Simulation summary

SrCa2BiN (space group P4/mmm, tetragonal), Bi_N, in the growth that favours it most / r²SCAN+rVV10 with HSE06 band edges / formation energy with the Fermi level at midgap: 4.59 eV
Al8SbAs7 (space group F-43m, cubic), Si_Al, site 16e at 0.13 0.13 0.13 / r²SCAN with HSE06 band edges / (1+/0) CTL above the VBM: 1.62 eV / (1+/0) CTL below the CBM: 0.03 eV
LiSi2N3 (space group Cmc21, orthorhombic), Si_i / r²SCAN with HSE06 band edges / emission FWHM at 300 K for electron capture in charge state +2: 0.82 eV
VSe (space group P63/mmc, hexagonal) / r2SCAN / ΔE_f: -1.06 eV per atom
KMgP3O9 (space group P-6c2), Cl on O's site, site 12l at 0.07 0.41 0.12 / r²SCAN with HSE06 band edges / ZPL energy for hole capture by the -1 charge state: 3.69 eV / relaxation energy E_rel (hole capture, initial charge -1): 1.62 eV / peak photon energy emitted if hole capture by the -1 charge state is radiative: 2.06 eV / emission linewidth at 300 K for hole capture by the -1 charge state: 0.78 eV
HfZrO4 (space group Pc, monoclinic), (Ga_Hf + Y_Hf) complex, an ordered alloy / r2SCAN (remark: the host may rearrange around Ga_Hf–Y_Hf(+1); the host may rearrange around Ga_Hf(+1)) / pair binding energy (> 0 is attractive) for Ga_Hf• + Y_Hf× → (Ga_Hf–Y_Hf)•: 0.43 eV
CaY4Ag5 (space group P4/mmm), (001) surface, ending in half a plane of Ca over Ag / r2SCAN / outward shift δz of outer Ca atoms with respect to mid-slab: -0.29 angstrom
Y2IrSi2 (space group C2/m, monoclinic), (20-1) facet, Y-terminated, with YSi beneath / r2SCAN / azimuthally averaged tensile surface stress: 1.8 N/m